Simulation summary

According to PET-OMat-S (machine-learned potential), rhombohedral Sc2Ag5Al (No. 166) has a second-order elastic constant C44 of 18.65 GPa. At the GFN1-xTB (tight binding) level, trigonal SiGe (No. 156) shows a second-order elastic constant C44 of 31.60 GPa. At the DFT (PBEsol) level, trigonal Cu2InGaO4 (No. 164) shows a second-order elastic constant C44 of 22.61 GPa, a Poisson's ratio (Voigt–Reuss–Hill average) of 0.364, a longitudinal wave velocity of the polycrystalline aggregate of 5.674 km/s, an aggregate shear-wave velocity VS of 2.624 km/s and an elastic Debye temperature θD of 381.2 K. According to PET-OMAD-S (machine-learned potential), TiAl3-type Pd3In (initial structure: I4/mmm, variant 2) has a second-order elastic constant C44 of 83.01 GPa, an energy per atom referenced to form 1 in space group I4/mmm of -0.970 meV atom⁻¹, a Poisson's ratio (Voigt–Reuss–Hill average) of 0.360, a longitudinal wave velocity of the polycrystalline aggregate of 4.441 km/s, an aggregate shear-wave velocity VS of 2.079 km/s and an elastic Debye temperature θD of 278.6 K. According to PET-OMAD-S (machine-learned potential), Hf3Si3N8 (R-3m) has a second-order elastic constant C44 of 127.7 GPa, a Poisson's ratio (Voigt–Reuss–Hill average) of 0.252, a longitudinal wave velocity of the polycrystalline aggregate of 7.360 km/s, an aggregate shear-wave velocity VS of 4.240 km/s and an elastic Debye temperature θD of 635.6 K. According to DFT (PBEsol), In2NP (P-4m2) has a second-order elastic constant C44 of 43.94 GPa. According to PET-OMat-S (machine-learned potential), rhombohedral ZnRhP2 (No. 160) has a second-order elastic constant C44 of 1.65 GPa and a Poisson's ratio (Voigt–Reuss–Hill average) of 0.471. At the PET-OMAD-S (machine-learned potential) level, Cu2ZnHfS4 (I-4) shows a second-order elastic constant C44 of 26.80 GPa, a Poisson's ratio (Voigt–Reuss–Hill average) of 0.391, a longitudinal wave velocity of the polycrystalline aggregate of 4.490 km/s, an aggregate shear-wave velocity VS of 1.903 km/s and an elastic Debye temperature θD of 239.2 K. According to PET-OMAD-S+D3(BJ) (machine-learned potential), trigonal Sn3TiS2Se6 (No. 164) has a second-order elastic constant C44 of 18.29 GPa and a Poisson's ratio (Voigt–Reuss–Hill average) of 0.267. According to DFT (PBE), cubic AuAl2 (No. 225) (with the lattice vectors of AuGa2) has a second-order elastic constant C44 of 45.09 GPa. At the PET-OMat-S (machine-learned potential) level, tetragonal Al2PAs (No. 115) shows a second-order elastic constant C44 of 54.49 GPa, a Poisson's ratio (Voigt–Reuss–Hill average) of 0.258, a Vickers hardness HV from an empirical formula of 6.429 GPa, a longitudinal wave velocity of the polycrystalline aggregate of 6.603 km/s, an aggregate shear-wave velocity VS of 3.770 km/s and an elastic Debye temperature θD of 444.1 K. According to optB88-vdW, cubic perovskite YAlO3 (No. 221) has a second-order elastic constant C44 of 155.1 GPa.